According to HSE06 hybrid DFT, ordered Sn0.1Ge0.5Si0.4 in P1 has a calculated smallest direct band-gap energy Eg,dir of 1.69 eV, a theoretical density of 4.36 g/cm³ and a ΔE vs. competing phases of 34 meV atom⁻¹.

At the HSE06 hybrid DFT level, HfOS in P213 shows a calculated smallest direct band-gap energy Eg,dir of 4.78 eV and a calculated fundamental gap including spin–orbit effects of 3.89 eV.

According to HSE06 hybrid DFT, π-YbBO3 has a calculated smallest direct band-gap energy Eg,dir of 4.80 eV.

At the HSE06 hybrid DFT level, Cs4Pt3S5 in R-3 shows a calculated smallest direct band-gap energy Eg,dir of 2.74 eV.

At the r2SCAN meta-GGA level, AgZn2GaSe4 in P-42m shows a calculated smallest direct band-gap energy Eg,dir of 0.70 eV.

At the HSE06 hybrid DFT level, La3Cu3BiSb3 in C2 shows a calculated smallest direct band-gap energy Eg,dir of 0.55 eV.

According to HSE06 hybrid DFT, Pb2ThZrO6 in Pmma has a calculated smallest direct band-gap energy Eg,dir of 3.57 eV, a theoretical density of 8.46 g/cm³ and a ΔE vs. competing phases of 100 meV atom⁻¹.

At the r2SCANh level, Pb3Mo2O9 in R-3m shows a calculated smallest direct band-gap energy Eg,dir of 3.04 eV, a calculated fundamental gap including spin–orbit effects of 2.89 eV, a theoretical density of 8.79 g/cm³ and a ΔE vs. competing phases of 125 meV atom⁻¹.

According to HSE06+D3, As2Se3 in R-3m has a calculated smallest direct band-gap energy Eg,dir of 0.59 eV and a theoretical density of 5.94 g/cm³. Experimentally, As2Se3 (amorphous) has a density of 4.55 g/cm³. Experimentally, As2Se3 (phase not stated) has a smallest direct gap of 2.0 eV (single crystal, 300 K, optical absorption).

According to HSE06 hybrid DFT, ZnSiAsP in I212121 has a calculated smallest direct band-gap energy Eg,dir of 1.86 eV.

According to HSE06 hybrid DFT, LaZnON in R3m has a calculated smallest direct band-gap energy Eg,dir of 3.58 eV, a theoretical density of 5.12 g/cm³ and a ΔE vs. competing phases of 179 meV atom⁻¹.

According to HSE06 hybrid DFT, Al4Zr3O12 in P4/nbm has a calculated smallest direct band-gap energy Eg,dir of 5.17 eV and a calculated fundamental gap including spin–orbit effects of 5.17 eV.